{"formula": "Si(100)-(2×1), with one H on each dimer atom", "case": "band of the Si-H stretch of SiH bonded to three Si (one mode per cell) at the reacting site before the step Si-H* + AlMe3 → Si-AlMe2* + CH4, 1.2 nm² cell", "xc": "PBEsol", "remark": "not checked against measurements; rough, from few k-points", "sum of the two in-plane components of the infrared intensity per cell [km/mol]": 19}
{"formula": "a-SiO2 terminated by OH at an areal density of 4.1 nm⁻²", "case": "band of the symmetric C-H stretch of CH3 bonded to Si (3 modes per cell) at the reacting site after the step O-H* + SiMe3Cl → O-SiMe3* + HCl, A_cell = 1.5 nm²", "xc": "PBEsol", "remark": "not checked against measurements; one small patch, and a learned potential made the glass; the product may have lower forms; rough, from few k-points", "sum of the two in-plane components of the infrared intensity per cell [km/mol]": 28}